MnFeIrAl (F-43m)
functional: r2SCAN
D(E<sub>F</sub>): 0.43 per eV per atom

Mg<sub>7</sub>Ni<sub>2</sub>Cu<sub>2</sub> (C2/m)
functional: r2SCAN
modulus of the copper nuclear quadrupole coupling e²Qq/h: 11.9 MHz
highest ν<sub>NQR</sub>(Cu): 6.38 MHz

ThWO<sub>4</sub>(TeO<sub>3</sub>) (P2<sub>1</sub>/c)
functional: r2SCAN
elastic modulus c<sub>44</sub>: 55.6 GPa
elastic modulus c<sub>55</sub>: 36.6 GPa
elastic modulus c<sub>66</sub>: 53.6 GPa
elastic modulus c<sub>15</sub>: 7.4 GPa
elastic modulus c<sub>25</sub>: -4.7 GPa
elastic modulus c<sub>35</sub>: -4.7 GPa

Ti<sub>2</sub>AgSn (P4/mmm)
functional: r2SCAN
mean imaginary dielectric constant ε₂ due to interband transitions at wavelengths of 800 to 2500 nm: 30

Y<sub>2</sub>Ir<sub>2</sub>Al (C2/c)
functional: r2SCAN
imaginary part of the interband dielectric function at 3 eV: 14
imaginary part of the interband dielectric function at 5 eV: 7.1

KMg<sub>4</sub>Mn<sub>6</sub>O<sub>15</sub> (Im-3m)
functional: r2SCAN+U
bulk modulus B: 126 GPa

Ba<sub>2</sub>UO<sub>2</sub>N<sub>2</sub> (I4/mmm)
functional: r2SCAN
⟨q<sub>Bader</sub>⟩(Ba): 1.51 e
⟨q<sub>Bader</sub>⟩(U): 2.61 e
⟨q<sub>Bader</sub>⟩(O): -1.34 e
⟨q<sub>Bader</sub>⟩(N): -1.48 e

Ta<sub>7</sub>W (R-3m)
functional: r2SCAN
calculated electronic band gap: 0.0 eV

Ba<sub>6</sub>SbS<sub>4</sub> (Cmcm)
functional: r2SCAN+rVV10
shear modulus: 19.9 GPa
Young's modulus E: 50.4 GPa
negative ratio of transverse to axial strain: 0.27
density ρ: 4.49 g/cc
hydrostatic bulk modulus: 35.9 GPa
universal anisotropy: 0.41

ZrBr (R-3m)
functional: r2SCAN+rVV10
D(E<sub>F</sub>): 0.16 per eV per atom

SrLa<sub>3</sub>In<sub>2</sub> (Pmm2)
functional: r2SCAN
magnetic polarization J: 0.057 T
spin polarisation P(E<sub>F</sub>): 49 %

RbTl2TaI8 (P2/m)
functional: r2SCAN+rVV10
nearest-neighbour bond length d(Ta–I): 2.73 angstrom
nearest-neighbour bond length d(Tl–I): 3.24 angstrom
nearest-neighbour bond length d(Rb–I): 3.70 angstrom

Ti<sub>3</sub>Rh<sub>2</sub>Sn<sub>3</sub> (P-62m)
functional: r2SCAN
imaginary part of the interband dielectric function at 0.5 eV: 46
imaginary part of the interband dielectric function at 0.75 eV: 50
imaginary part of the interband dielectric function at 1 eV: 40
imaginary part of the interband dielectric function at 1.25 eV: 42
imaginary part of the interband dielectric function at 1.5 eV: 34
imaginary part of the interband dielectric function at 2 eV: 22

Hf<sub>2</sub>GaGe<sub>3</sub> (Amm2)
functional: r2SCAN
Fermi-level DOS projected onto Hf 5d orbitals (per eV per Hf atom): 0.41
Fermi-level DOS projected onto Ga 4s orbitals (per eV per Ga atom): 0.022
Fermi-level DOS projected onto Ga 4p orbitals (per eV per Ga atom): 0.14
Fermi-level DOS projected onto Ge 4s orbitals (per eV per Ge atom): 0.013
Fermi-level DOS projected onto Ge 4p orbitals (per eV per Ge atom): 0.10

LaMgIr4 (F-43m)
functional: r2SCAN
heat of formation: -0.5 eV/atom

Au<sub>5</sub>In<sub>2</sub>Sb<sub>2</sub> (P-1)
functional: r2SCAN
ε′(633 nm): -29
imaginary part of the dielectric function at 633 nm: 19

C<sub>2</sub>H<sub>12</sub>F<sub>6</sub>N<sub>2</sub>O<sub>6</sub>P<sub>2</sub>U<sub>2</sub> (P-1)
functional: r2SCAN+rVV10
magnetic polarization J: 0.15 T

Cu<sub>3</sub>(PO<sub>4</sub>)F<sub>3</sub> (R3)
functional: r2SCAN
E<sub>hull</sub>: 127 meV/atom
cohesion energy: 4.26 eV/atom
density ρ: 3.60 g/cc

C<sub>5</sub>H<sub>6</sub>N<sub>4</sub> (P-1)
functional: r2SCAN+rVV10
elastic modulus c<sub>24</sub>: 0.1 GPa
elastic modulus c<sub>25</sub>: 2.7 GPa
elastic modulus c<sub>26</sub>: 0.4 GPa
elastic modulus c<sub>34</sub>: -7.7 GPa
elastic modulus c<sub>35</sub>: -3.7 GPa
elastic modulus c<sub>36</sub>: -0.2 GPa

MgZn<sub>5</sub> (Cmmm)
functional: r2SCAN
⟨q<sub>Bader</sub>⟩(Mg): 1.58 e
⟨q<sub>Bader</sub>⟩(Zn): -0.32 e

Hf<sub>5</sub>O<sub>2</sub>N<sub>5</sub> (Cm)
functional: r2SCAN
average Bader volume of Hf: 10.5 Å3
average Bader volume of O: 11.7 Å3
average Bader volume of N: 12.7 Å3

Ga<sub>2</sub>ZrF<sub>6</sub> (C2/m)
functional: r2SCAN+SOC
r²SCAN bandgap including SOC: 2.30 eV

SrTm<sub>2</sub>S<sub>4</sub> (Pnma)
functional: r2SCAN
atomic volume: 24 Å³/atom

KMo<sub>2</sub>O<sub>2</sub>Cl<sub>6</sub> (C2/m)
functional: r2SCAN+U+rVV10
highest spin moment in any atom-centred sphere: 0.85 μ_B

Cs<sub>3</sub>Bi<sub>2</sub>P<sub>3</sub>S<sub>12</sub> (P2<sub>1</sub>/c)
functional: r2SCAN+rVV10
n(Cs 5p) per atom summed over filled states: 6.0
band center ε_5p − E<sub>VBM</sub> of occupied Cs states: -7.55 eV
n(Bi 6s) per atom summed over filled states: 2.0
band center ε_6s − E<sub>VBM</sub> of occupied Bi states: -9.88 eV
n(Bi 6p) per atom summed over filled states: 2.1
n(P 3p) per atom summed over filled states: 2.8

C<sub>8</sub>H<sub>9</sub>NO<sub>5</sub>S (P-1)
functional: r2SCAN+rVV10
pressure coefficient of the band gap dE_g/dP: -133 meV/GPa
calculated change in band gap per unit volumetric strain: 1.89 eV
calculated direct-gap volume deformation potential a<sub>V</sub>: 1.89 eV
hydrostatic bulk modulus: 14.2 GPa

Zr<sub>3</sub>S (Cmcm)
functional: r2SCAN
bulk modulus B: 123 GPa

YPtGeSi (Cmcm)
functional: r2SCAN
worst-axis resistivity scaling figure of merit ρ<sub>0</sub> × λ: 28.4 ×10⁻¹⁶ Ω m²

Y<sub>2</sub>AgZn<sub>5</sub> (Cmcm)
functional: r2SCAN
imaginary part of the interband dielectric function at 3 eV: 7.5
imaginary part of the interband dielectric function at 5 eV: 6.8

Sr<sub>2</sub>Mg<sub>4</sub>AgAu<sub>3</sub> (P-4m2)
functional: r2SCAN
D(E<sub>F</sub>): 0.47 per eV per atom

FeCoPdPt (I-4m2)
functional: r2SCAN
CIE 1976 lightness: 84
CIELAB a*: -1
b* (CIELAB color): 2
CIELAB chroma C*: 2

Ba<sub>3</sub>Rh<sub>2</sub>Ga<sub>4</sub> (C2/m)
functional: r2SCAN
D(E<sub>F</sub>): 0.63 per eV per atom